Calculated properties

When [Pb(C<sub>2</sub>H<sub>3</sub>O<sub>2</sub>)<sub>2</sub>(H<sub>2</sub>O)] (solvent: water) (roughly square pyramidal, singlet, ligand bound by 4 carboxyl O; ligand, in any protonation state: acetate) is calculated with B3LYP-D4/C-PCM with 12 explicit outer waters, the mean length of the Pb–O bonds to the ligand's carboxyl donors is 2.617 angstrom, the average lead–water bond length is 2.507 angstrom, the count of donated hydrogen bonds to outer-sphere water is 2 and the number of H-bonds accepted from outer-shell waters is 5.